Calculated properties

Formula, Functional, Remark, Standard deviation over sites at the top of the valence band of the effective correlation energy U [eV]
+2 charged peroxide defect (self-trapped holes) in amorphous Ga2O3, HSE06 (relaxed in HSE06), "a learned potential made the glass; not checked against measurements, and a related check on crystals missed", 0.39
self-trapped holes (a peroxide at charge +2) in amorphous Ga-Zn oxide (Ga:Zn = 1:5), HSE06 (relaxed in HSE06), "a learned potential made the glass; not checked against measurements, and a related check on crystals missed", 0.32